1. Hf (P6_3/mmc), vacancy-assisted Ge migration, substitutional on the Hf site, paired with V_Hf: RPBE on r²SCAN geometries (remark: not checked against measurements) in-plane migration barrier, (001) plane 0.74 eV, upper bound on the barrier to 3D long-range migration, Em 0.88 eV, highest transition-state energy among the impurity hops, referenced to the ground-state impurity–vacancy complex 0.72 eV, binding energy of the solute–vacancy pair (positive values mean binding) 0.15 eV